Within r2SCAN, Y$_{2}$Pt$_{6}$Ga (C2/m, monoclinic) is found to have a n(Ga 4p) per atom summed over filled states of 2.3 and a barycentre of the filled part of the Ga 4p band referenced to the Fermi energy of -4.24 eV.
Ba$_{2}$AlSbSe$_{5}$ (Cmc2$_{1}$, orthorhombic) was studied in r2SCAN+rVV10, where its cell volume per atom equals 29.2 Å3/atom.
Within r2SCAN+rVV10, 119Sn Mössbauer spectroscopy of K$_{3}$PaSn$_{2}$Te$_{6}$ (C2/m, monoclinic) is found to have a Sn Mössbauer isomer shift with respect to CaSnO$_{3}$ or SnO$_{2}$ of 3.67 mm/s, a Sn Mössbauer ΔE$_{Q}$ of 0.13 mm/s, a principal EFG component V$_{zz}$ at the Sn site of -1.61 ×10²¹ V/m² and an EFG asymmetry (Sn) of 0.08.
Within r2SCAN, MoRuSi (Pnma) (remark: metallic, and in good metals electrons carry most of the heat) is found to have a B/G of 3.16, a speed of longitudinal sound waves of 6.52 km/s, a shear-wave speed c$_{s}$ of 3.08 km/s, an average sound velocity of 3.46 km/s, a Debye characteristic temperature of 428 K and an amorphous limit of the lattice thermal conductivity of 1.2 W/m-K.
Within r2SCAN with spin–orbit coupling, Ba$_{3}$Sc$_{4}$O$_{9}$ (R$\bar{3}$, rhombohedral) is found to have a valence-band spin splitting of 0.00 meV, a spin-splitting parameter α of the valence band of 0.00 eV Å, a spin splitting of the conduction band of 0.00 meV and a coefficient α of the linear-in-k spin splitting in the conduction band of 0.00 eV Å.
V$_{6}$RhSi (Pm$\bar{3}$, cubic) was studied in r2SCAN, where its n(V 3d) per atom summed over filled states equals 4.0, its barycentre of the filled part of the V 3d band referenced to the Fermi energy equals -1.83 eV, its n(Rh 4d) per atom summed over filled states equals 8.1, its barycentre of the filled part of the Rh 4d band referenced to the Fermi energy equals -3.86 eV, its n(Si 3p) per atom summed over filled states equals 3.2 and its barycentre of the filled part of the Si 3p band referenced to the Fermi energy equals -3.96 eV.
Within r2SCAN, Cs$_{2}$V$_{2}$O$_{6}$·H$_{2}$O (Pbcm, orthorhombic) is found to have a nearest-neighbour O–H distance of 0.98 Å, a nearest-neighbour V–O distance of 1.63 Å and a nearest-neighbour Cs–O distance of 3.05 Å.
Within r2SCAN, Pt$_{2}$InSe$_{3}$ (P$\bar{3}$m1, trigonal) is found to have a cell volume per atom of 21.7 Å3/atom.
HfTi3P (Pnma) was studied in r2SCAN, where its nearest-neighbour Ti–P distance equals 2.53 Å and its nearest-neighbour Hf–P distance equals 2.72 Å.
La$_{3}$Ni$_{2}$Au$_{2}$ (C2/m, monoclinic) was studied in r2SCAN (remark: metallic, and in good metals electrons carry most of the heat), where its B/G equals 3.93, its speed of longitudinal sound waves equals 3.26 km/s, its shear-wave speed c$_{s}$ equals 1.42 km/s, its average sound velocity equals 1.60 km/s, its Debye characteristic temperature equals 166 K and its amorphous limit of the lattice thermal conductivity equals 0.41 W/m-K.
C$_{24}$H$_{32}$Br$_{2}$N$_{4}$O$_{6}$ (P$\bar{1}$, triclinic) was studied in r2SCAN+rVV10, where its nearest-neighbour H–O distance equals 1.02 Å, its nearest-neighbour H–N distance equals 1.03 Å, its nearest-neighbour C–H distance equals 1.08 Å, its nearest-neighbour C–O distance equals 1.22 Å, its nearest-neighbour C–N distance equals 1.33 Å and its distance between nearest carbon atoms equals 1.38 Å.
FeAuSb$_{4}$ (P2/m, monoclinic) was studied in r2SCAN, where its modulus of rigidity equals 38.8 GPa, its elastic modulus (E) equals 99.4 GPa, its Poisson ratio (ν) equals 0.28, its theoretical density equals 8.62 g cm⁻³, its modulus of hydrostatic compression equals 74.6 GPa and its A$_{U}$ equals 1.2.
Eu2SnS4 (Pbam) was studied in r2SCAN+rVV10, where its principal EFG component V$_{zz}$ at the Eu site equals -8.55 ×10²¹ V/m², its EFG asymmetry (Eu) equals 0.36, its magnitude of e²qQ/h at the Eu site equals 187 MHz, its highest nuclear quadrupole resonance frequency of europium equals 54.7 MHz, its principal EFG component V$_{zz}$ at the Sn site equals -10.4 ×10²¹ V/m² and its EFG asymmetry (Sn) equals 0.31.
Bi$_{6}$SeO$_{12}$ (R$\bar{3}$, rhombohedral) was studied in r2SCAN, where its modulus of rigidity equals 17.6 GPa, its elastic modulus (E) equals 48.9 GPa, its Poisson ratio (ν) equals 0.39, its theoretical density equals 8.81 g cm⁻³, its modulus of hydrostatic compression equals 72.1 GPa and its A$_{U}$ equals 13.
Within r2SCAN, Yb$_{2}$Fe$_{3}$Si$_{5}$ (P4/mnc, tetragonal) is found to have a μ_0M_s of 0.054 T and a spin polarization at the Fermi level of 3 %.
Pd6Cu2Ga (Fmmm) was studied in r2SCAN, where its Im ε$_{inter}$ at ħω = 0.5 eV equals 48, its Im ε$_{inter}$ at ħω = 0.75 eV equals 35, its Im ε$_{inter}$ at ħω = 1 eV equals 31, its Im ε$_{inter}$ at ħω = 1.25 eV equals 28, its Im ε$_{inter}$ at ħω = 1.5 eV equals 24 and its Im ε$_{inter}$ at ħω = 2 eV equals 16.
Sr$_{2}$IrPt$_{3}$Ge$_{4}$ (P$\bar{4}$m2, tetragonal) was studied in r2SCAN, where its cell volume per atom equals 19.3 Å3/atom.
Within r2SCAN, La$_{4}$IrPtAg$_{2}$ (P2/m, monoclinic) is found to have an Im ε$_{inter}$ at ħω = 3 eV of 9.8 and an Im ε$_{inter}$ at ħω = 5 eV of 6.4.
Within r2SCAN, Au$_{2}$SbSe (Cm, monoclinic) is found to have a n(Au 5d) per atom summed over filled states of 9.6, a barycentre of the filled part of the Au 5d band referenced to the Fermi energy of -4.08 eV, a n(Sb 5s) per atom summed over filled states of 1.9, a barycentre of the filled part of the Sb 5s band referenced to the Fermi energy of -8.80 eV, a n(Sb 5p) per atom summed over filled states of 3.1 and a barycentre of the filled part of the Sb 5p band referenced to the Fermi energy of -3.10 eV.
Within HSE06, CsMgVI$_{6}$ (C2, monoclinic) is found to have a theoretical energy gap of 1.84 eV.
Hf$_{6}$Sn$_{2}$C (Fm$\bar{3}$m, cubic) was studied in r2SCAN, where its bulk modulus B$_{0}$ equals 136 GPa.
Within r2SCAN, La$_{3}$In$_{2}$Al (P$\bar{3}$m1, trigonal) is found to have a bulk resistivity times mean free path along the axis where the product is largest of 52.0 ×10⁻¹⁶ Ω m².
C$_{5}$H$_{3}$BrOS (P2$_{1}$/c, monoclinic) was studied in HSE06, where its theoretical E$_{g}$ (direct) equals 3.64 eV and its theoretical band gap including spin-orbit coupling equals 3.44 eV.
V$_{2}$CoNiIr$_{2}$Al$_{2}$ (P$\bar{4}$m2, tetragonal) was studied in r2SCAN, where its cell volume per atom equals 13.0 Å3/atom.